| Compound | Symmetry | Case | Theory | Remark | Result | experiment |
|---|---|---|---|---|---|---|
| BaAgBi | P63/mmc | - | optB88-vdW | - | formation energy from the elements -0.72 eV per atom | - |
| ordered PbHf0.5Zr0.5O3 | P4mm, No. 99 | superlattice with 1/1 periodicity | PBE | - | CBM effective mass 0.32 m0 | - |
| Sb2SeTe2 | - | sheet | HSE06@PBE | doubtful | IP 5.51 eV | - |
| Y2GaN3 | P-3m1, No. 164 | - | PBE | - | V/N 13.1 Å^3/atom | - |
| RuRhCoNi | Pm, No. 6 | superlattice with 1/1 periodicity | PBEsol | - | average distance from Co to its 12 nearest neighbors 2.553 angstrom; average distance from Ni to its 12 nearest neighbors 2.555 angstrom | - |
| Mn2CuCoSnGe | P-6m2, No. 187 | superlattice with 1/1 periodicity | PBE | - | density of states within about 0.4 eV of the Fermi energy 0.744 states/eV per atom; spin polarisation near the Fermi level -26.06 %; largest single-site spin moment (m_max) 3.106 μ_B | - |
| WSiGe | Pmmn, No. 59 | superlattice with 2/2 periodicity | SevenNet-0 (machine-learned potential) | - | polycrystalline shear modulus in the Voigt-Reuss-Hill approximation 51.20 GPa; Hill Young's modulus EH 140.0 GPa; Hill-averaged Poisson ratio 0.367; isotropic aggregate VP 4.749 km/s; polycrystalline transverse sound velocity 2.175 km/s; ΘD (elastic) 298.9 K | - |
| hexagonal yttrium oxide | P-3m1, No. 164 | - | MACE-MPA-0 (machine-learned potential) | - | formation energy from the elements -3.64 eV per atom | Y2O3 (Ia-3): formation enthalpy -1906 kJ/mol (298 K) |
| TiRuRhCo | Pmmm, No. 47 | - | PBE | - | formation energy from the elements -0.34 eV per atom | - |
| L10 AgPd | P4/mmm, No. 123 | superlattice with 1/1 periodicity | PBE | - | calculated electronic band gap 0.00 eV | - |
| In2GaN3 | P3m1, No. 156 | - | PET-OMAD-S+D3(BJ) (machine-learned potential) | - | formation energy from the elements -0.21 eV per atom | - |
| ordered Mg0.5Hg0.5Te | P3m1, No. 156 | - | PBEsol | doubtful: the gap is so narrow that the bands may be inverted | harmonic mean of the directional hole effective masses 0.109 m0 | - |
| GaSe | - | sheet | revPBE+D3(BJ) | - | calculated smallest direct gap 2.180 eV | - |
| tungsten ditelluride (WTe2) | - | ultrathin sheet, double layer, interlayer rotation 180°, Te at the W top site | rev-vdW-DF2 | - | a-axis lattice constant 3.537 angstrom; avg. NN distance rNN 2.733 angstrom; vertical distance between the top and bottom atoms 10.74 angstrom; spacing d between monolayer centers in the bilayer 7.105 angstrom | - |
| HfSi2C3 | P6_3mc, No. 186 | - | PBEsol | - | formation energy from the elements -0.08 eV per atom | - |
| In6N2P2SbAs | P3m1, No. 156 | superlattice with 1/1 periodicity | PET-OMat-S (machine-learned potential) | - | polycrystalline shear modulus in the Voigt-Reuss-Hill approximation 22.95 GPa; Hill Young's modulus EH 60.79 GPa; elastic stiffness coefficient c11 86.43 GPa; elastic stiffness coefficient c12 41.86 GPa; elastic stiffness coefficient c13 37.02 GPa; elastic stiffness coefficient c33 118.1 GPa | - |